r2SCAN meta-GGA predicts that MgCo5Ga4 (space group P4/mmm) has a shear elastic modulus of 91.1 GPa, a Young's modulus E of 222 GPa, a Poisson's ratio of 0.22, a density of 8.18 g/cm3, a hydrostatic bulk modulus of 130 GPa and a universal anisotropy of 0.40.
r2SCAN meta-GGA gives YNi₂Ga₃ (space group P6/mmm, no. 191) an yttrium 4d occupation number per atom of 2.1, an occupied Y 4d band centre relative to EF of -2.77 eV, a nickel 3d occupation number per atom of 8.9, an occupied Ni 3d band centre relative to EF of -2.21 eV, a gallium 4s occupation number per atom of 1.0 and an occupied Ga 4s band centre relative to EF of -7.42 eV.